Computed values

- clean Mo(110) vs. amorphous SiO<sub>2</sub> with 4.1 OH/nm², initial uptake of Mo(CO)6 after the inhibitor HCOOH (100 Pa; a full layer wherever it stays), under 10 Pa of precursor: transition-state theory on r2SCAN+rVV10 (no better than guessing on published processes) (remark: this method missed its lab check on sticking probabilities; first steps on ideal surfaces, not a film's selectivity; one patch of a glass that a learned potential made; the slab has a lower form; this approach missed its lab check on selectivity; uptake on SiO2 is rough) log10 of the ratio of the uptake rate on Mo(110) to that on SiO<sub>2</sub> at 150 °C -8.4, log10 of the ratio of the uptake rate on Mo(110) to that on SiO<sub>2</sub> at 250 °C -7.5